DFT results

one Fe atom on free-standing pristine graphene (where it lands) was studied in r2SCAN+rVV10 (remark: this method missed its lab check), where its distance from the sheet's mid-plane equals 1.91 Å.
titanium cluster containing 3 atoms, supported on iridium(111) (lowest form found, unreacted with the surface) was studied in r2SCAN+rVV10 (remark: this method missed its lab check), where its binding energy per atom against isolated adatoms (positive if bound) equals -0.32 eV, its energy to detach one atom as an isolated adatom equals -0.48 eV, its energy per atom relative to the bulk metal equals -1.24 eV and its binding energy per atom against free atoms (positive if bound) equals 6.12 eV.
A C atom (in C6H18N3Sn; bonded to 3 H and N; C-N 1.47 Å) of the adsorbed product of the step O-H* + Sn(NMe2)4 → O-Sn(NMe2)3* + HNMe2 on hydroxylated (001) surface of monoclinic HfO2 with 7.6 bridging OH groups per nm² (coverage 0.95 per nm²) was studied in PBEsol ΔSCF on r2SCAN+rVV10 geometries (remark: its lab check passed, but had no case like this; the product may have lower forms), where its core-level C 1s binding energy (from the vacuum level of the adsorbate-free surface, calibrated to one measured line) equals 290.46 eV.
Within r2SCAN+rVV10, a full inhibitor layer of ethanol (bound by EtOH → C2H5O* + ½ H2) on pristine Mo(110) (1.54 nm² cell, 5.9 molecules per nm²) is found to have a diameter of the widest opening once the most weakly held molecule is removed of 2.2 Å, a fraction of the surface covered by the molecules' van der Waals spheres of 0.95, a diameter of the widest opening of 1.1 Å and a mean height of the molecules' top atoms above the surface of 4.6 Å.